Calculated properties

Compound & Symmetry & Case & Theory & Remark & Result \\
\hline
hexagonal gallium nitride & - & hydrogen–calcium complex (H$_{i}$–Ca$_{Ga}$), charge +1, spin 1/2, about C1 symmetry, nucleus: N with 4 Ga at 1.92 to 1.96 Å, 2.92 Å from the atom with the most spin & PBEsol on HSE06 geometries & - & ¹⁴N isotropic hyperfine coupling constant 1.60 MHz; nitrogen-14 anisotropic hyperfine parameter (A∥ − a)/2 3.20 MHz; ¹⁴N quadrupole coupling constant e²qQ/h 0.26 MHz; N↑ − N↓ in the atom's Voronoi cell 0.060 electrons \\
otherwise unpassivated AlAs(110) surface & - & reaction Ga(C2H5)2* → GaC2H5* + H* + C2H4(g) (β-hydride elimination; the group's β H atom goes to a surface Al atom that is three or more bonds from its site) at two bonded surface atoms (Al-H and As-Ga(C2H5)2), 1.36 nm² cell & transition-state theory on rev-vdW-DF2//r2SCAN+rVV10 & not checked against measurements & log10 of the rate coefficient for crossing the barrier, in s⁻¹, at 400 °C 4.6; log10 of the rate coefficient for crossing the barrier, in s⁻¹, at 550 °C 6.1; log10 of the rate coefficient for crossing the barrier, in s⁻¹, at 700 °C 7.1 \\
clean (10$\bar{1}$0) surface of wurtzite ZnO & - & surface O atom (bonded to 2 Zn, and to W of the adsorbate; 0.3 Å above the adsorbate-free surface's top heavy atom) beside the adsorbed product of the step WF6 → WF5* + F*, coverage 0.75 per nm² & r2SCAN on r2SCAN+rVV10 geometries & the product may have lower forms & ground-state Bader charge of O -1.09 e \\
bimolecular gas-phase abstraction step GeH$_{3}$ + HfI$_{4}$ → GeH$_{3}$I + HfI$_{3}$ & - & - & PW6B95-D3(BJ)//ωB97X-D3(BJ) & the same calculation in ωB97M-V missed its lab check on activation energies; the saddle lies below the separated products; part of the path wasn't followed, so the barrier may be higher; strong spin-orbit coupling is left out & transition-state enthalpy at 298 K (relative to the separated reactants, doublet path) 35.1 kJ/mol \\
amorphous In-Ga oxide (In:Ga = 1:5) & - & Ga atom (bonded to 5 O; 2.95 Å from the defect) at an O vacancy with two H 3.9 and 4.1 Å away (charge 0; as two H on metals; the missing O was bonded to 3 Ga; the metals nearest to the vacant site are Ga at 2.1 Å, Ga at 2.1 Å, Ga at 2.8 Å, Ga at 2.9 Å and Ga at 2.9 Å) & r2SCAN & such values missed their lab check; a learned potential made the glass; includes a lasting rearrangement of the glass & C_Q (e²qQ/h) of ⁷¹Ga 10.7 MHz; η (EFG) 0.37 \\
rhombohedral lanthanum aluminate & R$\bar{3}$c, no. 167 & substitutional magnesium impurity at the aluminum site (Mg$_{Al}$), net spin 3 μB at charge +2 and 2 μB at charge +1 & HSE06 & from an extrapolated curve; such values missed their lab check & lattice relaxation energy in charge state +2, starting from the relaxed structure of charge state +1 0.93 eV; Huang–Rhys factor S for relaxation in charge state +2 from the geometry of charge state +1 27 \\
(0001) face of beta-Si$_{3}$N$_{4}$ carrying 6.0 NH$_{2}$ sites and 6.0 NH sites per nm² & - & band of the antisymmetric Mo-F stretch of F bonded to Mo (mixed with the motion of the slab's own bonds; 2 modes per cell) at the reacting site after the step N-H* + MoF6 → N-MoF5* + HF, 1.5 nm² cell & rev-vdW-DF2 & not checked against measurements; other bonds also changed, which the equation doesn't show; the product may have lower forms; less sure, as it couples to atoms that were held & IR intensity per cell with the field normal to the surface 21 km/mol \\
P at the Σ5 (310)[001] symmetric tilt boundary in body-centred cubic W & - & interstitial, 3.15 solute atoms per nm² & r2SCAN & the solute changed the boundary's structure & min. P-W interatomic distance, d$_{min}$ 2.42 angstrom; net Bader charge of the P solute atom -1.42 e; expansion normal to the boundary relative to the clean boundary 0.24 angstrom \\
amorphous Ta2O5 with 4.7 OH per nm² & - & reaction O-H* + O-Hf(NEtMe)3* → (O)2Hf(NEtMe)2* + HNEtMe (later ligand exchange; following O-H* + Hf(NEtMe)4 → O-Hf(NEtMe)3* + HNEtMe; the grafted Hf is bonded to one O and one OH of the surface), 1.27 nm² cell & ωB97M-V//r2SCAN+rVV10 & not checked against measurements; may be largely strain; one patch of a glass that a learned potential made & reaction energy including product desorption -0.26 eV; ΔE(ads. products), pre-desorption reaction energy -1.33 eV; E$_{des}$ (product) 1.07 eV \\
Ge(100)-(2×1), with one SH and one H on each dimer, and every SH on the same side of the row & - & etch step (*Ge)2(*GeH)Ge(SH) + HBr(g) → (*Ge)2(*GeH)GeBr + H2S(g) (HBr replacing SH), at the Ge that starts bonded to S at 2.27, Ge at 2.45, Ge at 2.46 and Ge at 2.51 Å, whose 2.27 Å bond breaks, 1.28 nm² cell & HSE06-D3(BJ)//r2SCAN+rVV10 with a ωB97M-V cluster correction & r2SCAN+rVV10 missed its lab check on barriers & barrier height ΔE‡ above the adsorbed pre-reaction complex 0.69 eV; barrier height relative to the separated reactants 0.38 eV; E$_{a}$,rev (from adsorbed products) 1.01 eV \\
product complex of the gas-phase reaction Hf(CH3)2Cp2 + SiCl(OSiH3)3 → Hf(CH3)2CpCl + Si(OSiH3)3(cyclo[CHCHCHCHCH]) & - & singlet; second reactant: a molecular model of a chloride; surface modeled: silica & r2SCAN-D4//ωB97X-D3(BJ) & not checked against measurements & H$_{rel}$ (298 K, separated reactants as zero) 24.5 kJ/mol \\
solid Fe(C7H5Cl2)(C5H5) (C7H5Cl2 has SMILES ClC(Cl)=C[c-]1cccc1) & - & molecular crystal, space group P21/c, 4 formula units per primitive cell & rev-vdW-DF2 & this method missed its lab check on differences between like compounds; melting and decomposition are ignored; this method overstates metal-organics' vapor pressures, on average over tenfold; this functional's sublimation energies depend on the pseudopotentials & log10 of the 25 °C saturation vapor pressure in Pa -1.0; log10 of the 50 °C saturation vapor pressure in Pa 0.4; log10 of the 100 °C saturation vapor pressure in Pa 2.6; log10 of the 150 °C saturation vapor pressure in Pa 4.2; equilibrium sublimation temperature at p = 1 Torr 361 K \\
near-interface interstitial O atom in the HfO$_{2}$-on-GaN(0001) stack & - & 1.0 Å into the amorphous HfO2 from interface 1, the Ga face, (0001), of GaN against HfO2, bonded to 2 Ga + 1 N at charge +2, bonded to 1 Ga + 2 Hf at charge -2 & HSE06 & one site in one model; the defect moves or rebonds away from this site & M$_{tot}$ (spin) for charge state -2 0.00 Bohr magnetons; shortest interatomic distance from the O atom to a bonded neighbour, Ga, charge state -2 1.838 angstrom; IAO partial charge on O (charge state -2) -0.71 e \\
polar orthorhombic Hf$_{0.5}$Zr$_{0.5}$O$_{2}$ (space group 29) with a cation-site Sn fraction of 6.25% & - & clamped to the polar phase's (001) plane at -2% biaxial strain, in its own lowest orientation, one quasi-random Hf15Zr15Sn2O64 cell & r2SCAN+rVV10 & - & average effective coordination number of Sn 6.4; mean bond length at Sn sites 2.110 angstrom; average effective coordination number of Hf 6.7; mean bond length at Hf sites 2.131 angstrom; average effective coordination number of Zr 6.7; mean bond length at Zr sites 2.144 angstrom \\
(0001) surface of α-quartz SiO$_{2}$ with 9.7 geminal silanols per nm², after 9.7 OH/nm² have been substituted by Cl & - & one impact of a neutral 25 eV Ar atom, incident along the normal, aimed at a point 0.1 Å from the highest Si atom, on a line that passes 1.31 Å from Cl 1.5 Å above the top and 0.10 Å from Si at the top, slab at 0 K & r2SCAN molecular dynamics & not checked against measurements; one trajectory, not a mean & substrate broken-bond count (final state) 0.00 \\
gaseous AlHPh & - & name: hydrido(phenyl)aluminium & binary-encounter-Bethe (BEB) theory on G0W0 levels//ωB97X-D3(BJ) & not checked against measurements & Maxwellian electron-impact ionization rate coefficient at T$_{e}$ = 2 eV 1e-15 m³/s; Maxwellian electron-impact ionization rate coefficient at T$_{e}$ = 3 eV 6.3e-15 m³/s; Maxwellian electron-impact ionization rate coefficient at T$_{e}$ = 5 eV 3.3e-14 m³/s; Maxwellian electron-impact ionization rate coefficient at T$_{e}$ = 10 eV 1.5e-13 m³/s \\
hydroxylated anatase TiO2(001), with 4.7 terminal OH per nm² & - & C atom (bonded to 3 H and C) of intact adsorbed EtOH, coverage 0.78 per nm² & r2SCAN on r2SCAN+rVV10 geometries & the real surface's full reconstruction is left out & ground-state Bader charge of C 0.07 e; final-state partial charge on C from Bader analysis, including the charge of the core hole -1.10 e; adsorbate's uptake of Bader electrons in response to core ionisation (overstates the charge transfer) 0.09 \\
amorphous In-Ga-Zn-O (In:Ga:Zn = 2:1:1) & - & O atom (bonded to 3 In and 1 Ga; to 3 In, 1 Ga and 1 Zn without the defect; 3.53 Å from the defect) at an O vacancy holding two H (charge +2; as one H on metal and a hydroxyl; the missing O was bonded to 1 In, 2 Ga and 1 Zn; nearest metals Ga at 1.7 Å, Zn at 2.0 Å, In at 2.2 Å, Ga at 2.9 Å and In at 3.8 Å) & LAK on r2SCAN geometries & such values missed their lab check; a learned potential made the glass & C_Q(¹⁷O) 2.07 MHz \\
amorphous In-Ga-Zn oxide (In:Ga:Zn = 1:1:2) & - & 13 non-hydroxyl O atoms (those within 4 Å of the defect) at interstitial H (charge -1; as a hydroxyl; nearest metals Zn at 2.4 Å, Zn at 2.5 Å, Zn at 2.5 Å, Ga at 2.5 Å and Zn at 2.9 Å) & r2SCAN & not checked against measurements; a learned potential made the glass; it may ionize in a larger cell; metals trap two of the electrons, and in HSE06 such forms are almost never as stable as charge +1; without the cell's charged background, about 0.2 eV higher per unit of positive charge & initial-state contribution to the mean oxygen 1s binding-energy shift from the same atoms in the absence of the defect 0.05 eV \\
gas-phase Cu(Me-amd) + H -> Cu(CH$_{3}$NC(CH$_{3}$)NCH$_{2}$) + H$_{2}$ & - & Me-amd: N,N'-dimethylacetamidinate & ωB97M-V//ωB97X-D3(BJ) & this method missed its lab check on transition metals' reaction enthalpies & 298 K reaction enthalpy -96.1 kJ/mol; ΔG$_{r}$ at 1 bar and 100 °C -98.7 kJ/mol; ΔG$_{r}$ at 1 bar and 200 °C -100.0 kJ/mol; ΔG$_{r}$ at 1 bar and 300 °C -101.3 kJ/mol; ΔG$_{r}$ at 1 bar and 400 °C -102.8 kJ/mol \\
bare Ir(111) & - & O atom (in C5H7O2; bonded to C, and to Ir of the surface; O-C 1.26 Å, O-surface Ir 2.16 Å) of the adsorbed product of the step Cu(acac)2 → Cu(acac)* + acac*, coverage 0.98 per nm² & PBEsol ΔSCF on r2SCAN+rVV10 geometries & not checked against measurements; the product may have lower forms & shift in O 1s core ionisation energy (binding energy plus adsorbate-free surface work function) relative to oxygen attached to 2 H in H$_{2}$O gas -3.15 eV \\
argutite (germanium dioxide) & - & hydrogen–gallium complex (H$_{i}$–Ga$_{Ge}$), charge 0 & r2SCAN & such values missed their lab check & O 1s XPS binding energy shift from the pristine host (initial-state approximation, one atom 1.1 Å away from the defect center) 1.36 eV; O 1s XPS binding energy shift from the pristine host (initial-state approximation, one atom 1.7 Å away from the defect center) -0.34 eV; O 1s XPS binding energy shift from the pristine host (initial-state approximation, one atom 2.1 Å away from the defect center) -0.27 eV; O 1s XPS binding energy shift from the pristine host (initial-state approximation, one atom 2.3 Å away from the defect center) -0.53 eV; Ge 2p XPS binding energy shift from the pristine host (initial-state approximation, one atom 2.4 Å away from the defect center) 0.16 eV; O 1s XPS binding energy shift from the pristine host (initial-state approximation, one atom 2.6 Å away from the defect center) 0.04 eV \\
polar Pca2₁ Hf$_{0.5}$Zr$_{0.5}$O$_{2}$ containing Lu on 6.25% of cation sites together with compensating O-site vacancies on 1.56% of O sites & - & (001) film at -2% biaxial strain, one quasi-random Hf15Zr15Lu2O63 cell, uniform polarization reversal with the polar and spacer layers swapping roles & PBEsol & the same calculation in r2SCAN+rVV10 missed its lab check; real films switch at far lower fields & ideal coercive field from the steepest point of the switching energy profile, forward 10.4 MV/cm; ideal coercive field from the steepest point of the switching energy profile, backward 8.9 MV/cm \\
gaseous Ta(NtBu)(NH2)2 & - & name: diamido(tert-butylimido)tantalum & binary-encounter-Bethe (BEB) theory on G0W0 levels//ωB97X-D3(BJ) & not checked against measurements & total electron impact ionisation cross-section at 50 eV 25.2 Å²; total electron impact ionisation cross-section at 70 eV 26.3 Å²; total electron impact ionisation cross-section at 100 eV 25.4 Å²; total electron impact ionisation cross-section at 200 eV 19.9 Å²; total electron impact ionisation cross-section at 500 eV 11.6 Å²; total electron impact ionisation cross-section at 1000 eV 7.02 Å² \\
amorphous In-Ga-Zn-O (In:Ga:Zn = 3:2:1) & - & O atom (bonded to 3 In; 3.08 Å from the defect) at interstitial H (charge -1; as a hydroxyl; nearest metals Ga at 2.4 Å, In at 2.5 Å, In at 2.8 Å, In at 3.0 Å and In at 3.6 Å) & LAK on r2SCAN geometries & such values missed their lab check; a learned potential made the glass; it may ionize in a larger cell; metals trap two of the electrons, and in HSE06 such forms are almost never as stable as charge +1 & C_Q(¹⁷O) 4.29 MHz \\
substitutional Ti on the Si sublattice at the Σ3 (112)[1$\bar{1}$0] symmetric tilt boundary in fluorite CoSi$_{2}$ & - & 2.89 solute atoms per nm² & r2SCAN + Landauer transport & this method missed its lab check on pure metals' clean boundaries; may not be converged & solute-induced increase in specific grain boundary resistance -0.030 fΩ m²; specific resistance (resistance × area) 1.68 fΩ m²; mean electron reflectance 57.7 %; Landauer G/A 0.3435 ×10¹⁵ S/m² \\
reaction of H$_{2}$O$_{2}$ with Ga(OH)F(H$_{2}$O)–OGa(OH)$_{2}$(H$_{2}$O) (model compound for Ga$_{2}$O$_{3}$) in water that cleaves the Ga–O linkage but not the reagent's O–O bond & - & 3 further explicit waters, etchant at 1 mol/L, a path on which the metal first binds the new group & ωB97M-V/SMD//B3LYP-D4 & this method missed its lab check; includes the metal's uptake of water; the metal may hold too few waters; forms with a further bridge, which can be much lower, were left out & relative Gibbs energy of the pre-reactive complex (25 °C, separated reactants as zero) -17.3 kJ/mol; Gibbs free energy change at 25 °C from the separated reactants to transition state 1 (Ga-O bond-forming step) 6.5 kJ/mol; free-energy difference at 25 °C (first intermediate, with the bond intact and a non-water entering group attached to the metal, minus separated reactants) -5.1 kJ/mol; TS2 free energy vs. free reactants (2 H transfers, 25 °C) 17.3 kJ/mol; G(INT2) − G(separated reactants) at 25 °C (bond intact, new non-aqua ligand on the metal) -13.2 kJ/mol; free energy of the third transition state (Ga-O bond breaking with hydrogen transfer) with respect to the isolated reactants at 25 °C 23.1 kJ/mol \\
4H-SiC(11$\bar{2}$0), clean before adsorbing 14.9 F nm⁻² & - & removal of one surface atom as CF4(g), 1.07 nm² cell & r2SCAN+rVV10 & not checked against measurements; a rebuilt layer, which a real surface needn't reach; an upper bound & energy cost of removal at the easiest site found, with any ligands abstracted from the surface 6.83 eV \\
gas-phase dissociation Mn(OH)(hfac)⁺ → Mn(OH) + hfac⁺ (rearranged) & - & hfac: hexafluoroacetylacetonato & ωB97M-V//ωB97X-D3(BJ) & not checked against measurements & 0 K dissociation energy 6.00 eV \\
solid Ti2(iPr-amd)2Cl6 & - & molecular crystal, space group P21/c, 2 formula units per primitive cell & PBE0-D4//rev-vdW-DF2 & the same calculation in rev-vdW-DF2 missed its lab check on differences between like compounds; melting and decomposition are ignored; this method overstates metal-organics' vapor pressures, on average over tenfold & log10 of the 25 °C saturation vapor pressure in Pa 0.2; log10 of the 75 °C saturation vapor pressure in Pa 2.7; log10 of the 125 °C saturation vapor pressure in Pa 4.5; log10 of the 175 °C saturation vapor pressure in Pa 6.0; equilibrium sublimation temperature at p = 1 Torr 336 K \\
cubic indium oxide & - & vacancy–tin complex (v$_{In}$–Sn$_{In}$), in its lowest form at each charge & DD-r2SCAN & not checked against measurements & relaxation volume (charge state -2, electron reservoir at the VBM) 3.6 Å³; relaxation volume in charge state -2 with the Fermi level at the conduction band minimum -7.8 Å³; lowest (most negative or least positive) strain derivative of the formation energy among defect orientations, (001) biaxial tension, charge state -2, Fermi level at the valence band maximum -51 meV/%; maximum dE_f/dε over defect orientations for biaxial tensile strain in the (001) plane, q = -2, E$_{F}$ at the VBM -24 meV/%; minimum ∂E$_{form}$/∂ε over orientations, uniaxial tension along [110] with lateral relaxation, charge state -2, Fermi level at E$_{v}$ -56 meV/%; max. dE_f/dε over orientations (uniaxial stress ∥ [110], tensile ε > 0, q = -2, E$_{F}$ = E$_{VBM}$) 23 meV/% \\
Pca21 Hf$_{0.5}$Zr$_{0.5}$O$_{2}$ with S replacing 6.25% of the anions & - & stress-free, one quasi-random Hf16Zr16O60S4 cell, uniform polarization reversal with the polar and spacer layers swapping roles & LDA & not checked against measurements & ΔE between final and initial polarization states, E$_{final}$ − E$_{initial}$, with dopants kept on their original sites 87.9 meV per formula unit; ferroelectric polarization P$_{s}$ along c, half of the total reversal 2P_s 62.9 μC/cm² \\